1. Ti2HfSi3 (space group C2): DFT (r2SCAN) average distance from Ti to its 7 nearest neighbors 2.664 Å, average distance from Hf to its 7 nearest neighbors 2.692 Å